Computed values

[PET-OMat-S (machine-learned potential)] antifluorite Rb2S (Fm-3m), +2.4% biaxial strain in the (110) plane: ΔE vs. the undeformed cell = 3.878 meV atom⁻¹, mean in-plane stress σ_∥ (positive = tensile) = 0.616 GPa
[MACE-MPA-0 (machine-learned potential)] K (Im-3m), -0.8% biaxial strain in the (110) plane: ΔE vs. the undeformed cell = 0.182 meV atom⁻¹, mean in-plane stress σ_∥ (positive = tensile) = -0.049 GPa
[GGA-PBEsol] Ti₂Pt₂GeSi (#115), sheared by +6.75% between the [001] and [110] axes: ΔE vs. the undeformed cell = 21.84 meV atom⁻¹, shearing stress = 6.104 GPa
[PET-OMAD-S+D3(BJ) (machine-learned potential)] GeSiC2 (R3m), +3% biaxial strain in the (0001) plane, other dimensions held: ΔE vs. the undeformed cell = 30.71 meV atom⁻¹, mean in-plane stress σ_∥ (positive = tensile) = 13.29 GPa